{"compound": "HfNb3Mo2N6", "space_group": "P3m1", "system": "O substituting for N (site 5 of 6), 16.7% O", "method": "PBEsol+U", "DOS within ~0.4 eV of E_F [states/eV per atom]": 0.432}
{"compound": "Sc₄As₃Se", "space_group": "#65", "method": "r²SCAN+D3(BJ)-ATM", "DOS within ~0.4 eV of E_F [states/eV per atom]": 0.263}
{"compound": "Pd-Cu-Ag compound Pd₂Cu₄Ag", "space_group": "#8", "method": "EAM (force field)", "V/N [Å³ per atom]": 13.7}
{"compound": "ZrTi2SnS8", "space_group": "P3m1", "system": "neutral Ti vacancy (site 2 of 2), 36-atom cell, from the pure elements", "method": "HSE06+D3(BJ)", "remark": "doubtful: it includes the strain energy of another functional's geometry", "defect formation enthalpy ΔH_f [eV]": 5.38}
{"compound": "Hf-Zn-Sn compound Hf₆ZnSn₂", "system": "(101̄0) surface slab, ~13 Å thick, indexed on the ordered crystal's axes, outermost Sn replaced by Pb", "method": "HSEsol", "remark": "doubtful: the average over energy may be far from the value at the Fermi level itself, and can even change the other way", "DOS within ~0.2 eV of E_F [states/eV per atom]": 0.687}
{"compound": "GeTiTe3", "system": "sheet", "method": "hybrid DFT (HSE06)", "DOS within ~0.4 eV of E_F [states/eV per atom]": 0.013, "largest atomic spin magnetic moment [Bohr magnetons]": 0.975}
{"compound": "V-W compound V₁₅W", "space_group": "#65", "system": "titanium substituting for vanadium (Ti_V) (site 4 of 7), 6.67% Ti substitution", "method": "AM05", "DOS within ~0.4 eV of E_F [states/eV per atom]": 1.628}
{"compound": "Sc-Mo-Mn compound Sc₂MoMn", "space_group": "#99", "system": "(110) surface, film thickness 6.4 Å", "method": "DFT-PBEsol", "DOS within ~0.2 eV of E_F [states/eV per atom]": 1.008}